DFT results

compound	system	method	remark	mean length of the N atom's bonds to the host (in the third atomic layer (under a dimer row)) [Å]	mean length of the N atom's bonds to the host (in the sixth atomic layer) [Å]
clean Si(001)-(2×1) under +3.0% biaxial strain	neutral N atom on Si's site, surface supercell of 2.51 nm²	r2SCAN+rVV10	a bare dimer is flat rather than buckled in some state; includes a rearrangement of the surface; on this stretched face a flat dimer may be lower	1.96	2.05